First-principles data

PBEsol run on Ge3Sn [Cmmm] finished: density of states within about 0.2 eV of the Fermi level = 0.438 states/eV per atom
PBEsol run on CaCuP [P6₃/mmc], ε_biax = -0.75% in the (0001) plane finished: energy relative to the unstrained cell = 1.588 meV/atom, mean in-plane stress, positive in tension = -1.707 GPa
PW91 run on WTi₃Si₄ [Pmm2], ε_biax = -0.5% in the (010) plane finished: density of states within about 0.2 eV of the Fermi level = 0.473 states/eV per atom
r2SCAN run on SiC [Pmma], under 8 GPa finished: longest distance from C to its first shell of neighbours = 1.555 Å, change in volume = -5.120 %
PBE run on CaZrSn₂Si₂ [Imm2] finished: density of states within about 0.2 eV of the Fermi level = 0.534 states/eV per atom
GFN1-xTB (tight binding) run on willemite-II Si3N4 [I-43d], +2.4% biaxial strain in the (111) plane, other dimensions held finished: mean electron effective mass = 0.81 electron masses [observed: Si3N4 (amorphous): electron mass = 0.5 m_e (film, approximate value)]
PBEsol run on CeLaRu₄ [F4̄3m] finished: lattice constant a = 7.524 Å, density = 10.65 g/cm³, mean distance to the nearest neighbour = 2.810 Å, shortest distance from Ru to its first shell of neighbours = 2.655 Å, longest distance from Ru to its first shell of neighbours = 2.665 Å
PBEsol run on Fe₉PtSn₂ [Cmmm] finished: net magnetic moment = 1.75 μB per atom
WC run on ordered Hf₀.₅Zr₀.₅N [C2/m] (remark: doubtful: it includes the strain energy of another functional's geometry) finished: formation energy = -2.15 eV per atom
MACE-MPA-0 (machine-learned potential) run on KLaRu₂O₆ [Imm2] (remark: without LO-TO splitting) finished: highest zone-center phonon frequency = 579 cm⁻¹
PBEsol run on ordered Sc₀.₆Al₀.₄N [R3̄m], ε_biax = -3% in the (0001) plane finished: energy relative to the unstrained cell = 33.24 meV/atom, mean in-plane stress, positive in tension = -18.44 GPa
MACE-MPA-0 (machine-learned potential) run on Sb₂S₃, sheet, both in-plane lattice constants changed by -0.75% finished: energy relative to the unstrained cell = 0.438 meV/atom, mean in-plane stress, positive in tension = -0.219 N/m